Simulation summary

* tetragonal TiSn2O4 [#135]: r2SCANh, of the electrons alone, at long wavelengths refractive index anisotropy (Δn) 0.071, optical index n 2.458
* monoclinic Cu2HgSiSeS3 [#8]: r2SCAN lattice contribution to the thermal conductivity along a at 300 K (Boltzmann transport, r2SCAN functional) 1.63 W m-1 K-1, κ_lat,b (300 K, BTE, r2SCAN) 1.57 W m-1 K-1, κL,c(300 K) from DFT (r2SCAN) + phonon BTE 1.12 W m-1 K-1, mean free path above which phonons carry half of the heat at 300 K (Boltzmann transport, r²SCAN) 50.9 nm, Tr(κL)/3 of the isotopically pure material at 300 K (BTE, r2SCAN functional) 1.36 W m-1 K-1, 4-phonon to total scattering rate ratio for heat-carrying modes (phonon BTE, r2SCAN, 300 K) 23.9 %
* (13-1) monoclinic Hg8In surface [#12]: r2SCAN+rVV10 γ_surf 0.51 J/m²
* CdIn2S4 [Fd-3m], temperature: 300: Boltzmann equation in the hybrid HSE06 direction-averaged lattice thermal conductivity κ_lat at 300 K from the HSE06 phonon BTE 5.80 W m-1 K-1, lowest directional lattice thermal conductivity at 300 K from the Boltzmann transport equation with HSE06 5.80 W m-1 K-1, ratio of largest to smallest principal lattice thermal conductivity at 300 K from the phonon Boltzmann equation at the HSE06 level 1.00, average phonon broadening relative to mode frequency at 300 K from the BTE with the HSE06 hybrid functional 2.59 %, off-diagonal fraction κOD/κL at 300 K from phonon Boltzmann transport at the HSE06 level 5.98 %